Computed values

Cu$_{2}$Ge$_{3}$O$_{8}$ (100) in C2/m, t$_{film}$ = 9.6 Å / HSE06 (remark: not the ground state) / electron affinity (EA): 4.61 eV
YRhGe (110) in Pnma, t$_{film}$ = 5.4 Å / HISS / density of states within about 0.2 eV of the Fermi energy: 0.410 states/eV per atom
NiAs-type PtSn in P6$_{3}$/mmc, Y$_\text{Pt}$ defect, 1/16 substitution / PBEsol (remark: doubtful) / substitutional energy: 1.34 eV
Bi$_{2}$Sb$_{4}$S$_{2}$Te$_{7}$ in P3m1, neutral V$_\text{S}$ defect (3-fold site), supercell size: 45 atoms, reference: pure elements / HSE06+D3(BJ) (remark: doubtful: it includes the strain energy of another functional's geometry) / formation enthalpy: 1.77 eV
Zr2CSi in Pmn21 / TM / density of states within about 0.2 eV of the Fermi energy: 0.332 states/eV per atom
VMoMnFeAl in R3m, (11-20) surface, 8.1 Å film / PBEsol / density of states within about 0.2 eV of the Fermi energy: 0.874 states/eV per atom
PdZnIn$_{4}$ (101) in P4/mmm, t$_{film}$ = 11.1 Å / r²SCAN / mean nearest-neighbor separation: 2.761 Å / film thickness (nucleus to nucleus): 9.389 Å / shortest interatomic distance: 2.722 Å
IrPt2CuAl8 in C222, neutral Al-on-Pt antisite (next to 8 Al and 2 Ir), 36-atom cell, from the pure elements / r²SCAN+SOC (remark: doubtful: it includes the strain energy of another functional's geometry) / formation enthalpy: 1.40 eV
RuRhNiAl$_{3}$ in P4mm / PET-OMat-S (machine-learned potential) / ΔE$_{f}$: -0.82 eV/atom
Sc$_{3}$FeIn$_{3}$Ge$_{2}$ (10$\bar{1}$0) in P$\bar{6}$2m, t$_{film}$ = 6.1 Å / r²SCAN / workfunction: 3.82 eV
Ga2BiSb in P-4m2 / HSE06 (remark: doubtful: it includes the strain energy of another functional's geometry) / GaSb–GaBi mixing energy (F$\bar{4}$3m endmembers as reference): 7.243 meV per atom
Sn$_{3}$Si$_{3}$N$_{8}$ in C2, neutral V$_\text{Sn}$ defect (site 2 of 2), 28-atom simulation cell / r²SCAN / total magnetization of the cell: 4 μ_B / largest atomic spin magnetic moment: 0.579 μ_B